Simulation summary

Crystal	Theory	Permanent electric dipole moment [D]	E_HOMO [eV]	Calculated HOMO–LUMO gap [eV]	E_ZPE [kJ/mol]	S⦵(298 K) [J/(mol K)]	Harmonic wavenumber of the most intense infrared absorption [cm-1]
gaseous NbCl5(NH2Me)	PBE0-D3(BJ)	4.34	-8.47	4.62	197.3	477	380